With r2SCAN, we obtain for the point defect Mg_In in monoclinic ScInSi2O7 (space group C2, monoclinic) (1 out of 4) a net spin magnetic moment per cell of 1 μ_B and a maximum local spin moment of 0.149 μ_B. Calculations on the neutral point defect Vac_Bi in rhombohedral bismuth(III) telluride (space group R-3m, rhombohedral) (35-atom simulation cell) with PBE+D4 (remark: doubtful: the moment doesn't fit the electron count, so bands are partly filled on this k-mesh) yield a net spin magnetic moment per cell of 0.622 μ_B and a maximum local spin moment of 0.057 μ_B. With PBEsol, we obtain for the point defect Br_S (site 2 of 5) in monoclinic ordered Hg0.2Mg0.8S (space group Cm, monoclinic) (1 out of 15) (remark: doubtful: the moment doesn't fit the electron count, so bands are partly filled on this k-mesh) a net spin magnetic moment per cell of 0.556 μ_B and a maximum local spin moment of 0.053 μ_B. With LDA, we obtain for the point defect Pb_In in tetragonal ScInAl2N4 (space group I-4, tetragonal) (1 out of 4) (remark: doubtful) a net spin magnetic moment per cell of 0.120 μ_B and a maximum local spin moment of 0.031 μ_B. With r2SCAN, we obtain for the point defect Y_Ba (5-fold site) in tetragonal Ba2S3 (space group I4_1md, tetragonal) (doped with 25% yttrium) (remark: doubtful) a net spin magnetic moment per cell of 0.500 μ_B and a maximum local spin moment of 0.146 μ_B. Calculations on the point defect Ta_Ti in hexagonal Ti3MnO8 (space group P6_3mc, hexagonal) (1 out of 6) with PBE yield a net spin magnetic moment per cell of 7 μ_B and a maximum local spin moment of 3.553 μ_B. Calculations on the point defect Re_Mo in hexagonal WMoS2Te2 (space group P-6m2, hexagonal) (ε_biaxial = -1.6%, strain plane (0001) in the ordered-cell basis, doping level 1/4) with LDA (remark: doubtful) yield a net spin magnetic moment per cell of 0.250 μ_B and a maximum local spin moment of 0.124 μ_B. Calculations on a neutral Li interstitial in Sc2GaAlO6 (space group R3) (40-atom cell) with vdW-DF2 (remark: doubtful) yield a net spin magnetic moment per cell of 1 μ_B and a maximum local spin moment of 0.288 μ_B. Calculations on the neutral point defect Vac_In (6-fold site) in triclinic In2GaAlO6 (space group P1, triclinic) (30-atom simulation cell) with PBE yield a net spin magnetic moment per cell of 0.987 μ_B and a maximum local spin moment of 0.358 μ_B. Calculations on Y substituting for Sr in SrC2N2S2 (space group C2/c) (1 in 4) with PBE (remark: doubtful) yield a net spin magnetic moment per cell of 0.498 μ_B and a maximum local spin moment of 0.135 μ_B. Calculations on the point defect Fe_Ga in β-gallium(III) nitride (1 out of 16) with PBEsol yield a net spin magnetic moment per cell of 5.001 μ_B and a maximum local spin moment of 3.701 μ_B. Calculations on the point defect Ti_Sc in trigonal ScVBr6 (space group P-31m, trigonal) (1 out of 6) with r2SCAN yield a net spin magnetic moment per cell of 13 μ_B and a maximum local spin moment of 2.034 μ_B. With revPBE, we obtain for the neutral point defect Co_Ag in tetragonal CoAgAl2 (space group P4/mmm, tetragonal) ((001) biaxial strain ε = -2.4% (indexed on the ordered crystal's axes), 32 atoms per cell) (remark: doubtful) a net spin magnetic moment per cell of 2.495 μ_B. With PBEsol, we obtain for Ge substituting for Ga in chalcopyrite LiGaTe2 (space group I-42d) (1 in 10) a net spin magnetic moment per cell of 1 μ_B and a maximum local spin moment of 0.106 μ_B. Calculations on the point defect Cd_Ga (site 3 of 4) in monoclinic ordered Ga0.625Al0.375N (space group Cm, monoclinic) (1 out of 10) with PBE+D3 (remark: doubtful) yield a net spin magnetic moment per cell of 0.124 μ_B and a maximum local spin moment of 0.050 μ_B. With revPBE, we obtain for a neutral Zn vacancy in CdZnSSe (space group R3m) (28-atom cell) (remark: doubtful: the moment doesn't fit the electron count, so bands are partly filled on this k-mesh) a net spin magnetic moment per cell of 0.692 μ_B and a maximum local spin moment of 0.125 μ_B. With PBEsol, we obtain for Co substituting for Cu in sulvanite Cu3NbS4 (space group P-43m) (1 in 12) a net spin magnetic moment per cell of 1.999 μ_B and a maximum local spin moment of 1.535 μ_B. Calculations on the neutral point defect Vac_N (next to 1 Al) in trigonal YGaAl2N4 (space group P3m1, trigonal) (32-atom simulation cell) with revPBE yield a net spin magnetic moment per cell of 1 μ_B and a maximum local spin moment of 0.203 μ_B. With mBJ, we obtain for Sb substituting for Ge in Ba2ZnGe2O7 (space group P-421m) (1 in 4) a net spin magnetic moment per cell of 1 μ_B and a maximum local spin moment of 0.216 μ_B. Calculations on the point defect Ge_Sb (next to 1 Ga and 3 In) in triclinic In2Ga3As3Sb2 (space group P1, triclinic) (1 out of 6) with r2SCAN (remark: doubtful: the moment doesn't fit the electron count, so bands are partly filled on this k-mesh) yield a net spin magnetic moment per cell of 0.764 μ_B and a maximum local spin moment of 0.092 μ_B. With PBE+D3(BJ), we obtain for the point defect Ga_Mg (site 2 of 3) in monoclinic MgSnO2 (space group Pm, monoclinic) (1 out of 6) (remark: doubtful) a net spin magnetic moment per cell of 0.093 μ_B and a maximum local spin moment of 0.005 μ_B. Calculations on the point defect O_N (site 1 of 2) in beta-trisilicon tetranitride (doped with 6.25% oxygen) with PBEsol+D3 (remark: doubtful) yield a net spin magnetic moment per cell of 0.095 μ_B and a maximum local spin moment of 0.018 μ_B. Calculations on the neutral point defect Vac_As (next to 4 In) in trigonal ordered In0.5Ga0.5As (space group P3m1, trigonal) (32-atom simulation cell) with PBE (remark: doubtful) yield a net spin magnetic moment per cell of 0.219 μ_B and a maximum local spin moment of 0.014 μ_B. With PBE+rVV10L, we obtain for the point defect Br_S in trigonal MoSSe (space group P-3m1, trigonal) (1 out of 8) (remark: doubtful) a net spin magnetic moment per cell of 0.000 μ_B and a maximum local spin moment of 0.000 μ_B. Calculations on the neutral point defect Vac_Cd in monoclinic PbCdBr4 (space group P2/m, monoclinic) (24-atom simulation cell) with rev-vdW-DF2 (remark: doubtful: the moment doesn't fit the electron count, so bands are partly filled on this k-mesh) yield a net spin magnetic moment per cell of 1.028 μ_B and a maximum local spin moment of 0.061 μ_B. With PBE+D3(BJ), we obtain for I substituting for Se (site 3 of 5) in W4Se5Te3 (space group P3m1) (20% I) (remark: doubtful) a net spin magnetic moment per cell of 0.110 μ_B and a maximum local spin moment of 0.070 μ_B. With PBE+U, we obtain for the point defect Sb_Ti (site 2 of 2) in monoclinic HfZrTi2O8 (space group Pm, monoclinic) (1 out of 4) a net spin magnetic moment per cell of 1 μ_B and a maximum local spin moment of 0.321 μ_B. With r2SCAN+rVV10, we obtain for the point defect Ni_Mn in tetragonal CaMnAsBi (space group I-4m2, tetragonal) (ε_biaxial = +3%, strain plane (001) in the ordered-cell basis, doping level 1/10) (remark: doubtful: the moment doesn't fit the electron count, so bands are partly filled on this k-mesh) a net spin magnetic moment per cell of 3.349 μ_B and a maximum local spin moment of 3.995 μ_B. Calculations on the neutral point defect H_i in rhombohedral scandium orthoaluminate (space group R3c, rhombohedral) (70-atom simulation cell) with r2SCAN yield a net spin magnetic moment per cell of 1 μ_B and a maximum local spin moment of 0.087 μ_B. Calculations on the point defect In_Cd in tetragonal cadmium(II) chloride (space group P-4m2, tetragonal) (1 out of 8) with PBE+D3(BJ) yield a net spin magnetic moment per cell of 0.926 μ_B and a maximum local spin moment of 0.218 μ_B. With PBE, we obtain for the neutral point defect Vac_Lu in rhombohedral LuAl3O6 (space group R3, rhombohedral) (40-atom simulation cell) a net spin magnetic moment per cell of 2.999 μ_B and a maximum local spin moment of 0.396 μ_B. Calculations on N substituting for C (next to 4 Si) in HfSiC2 (space group P3m1) (6.25% N) with PBE (remark: doubtful) yield a net spin magnetic moment per cell of 1 μ_B and a maximum local spin moment of 0.205 μ_B.